Sr2YS3 (strontium yttrium sulfide) (No. 194) | r2SCAN+rVV10 | shear elastic modulus 42 GPa | Young's modulus of elasticity 105 GPa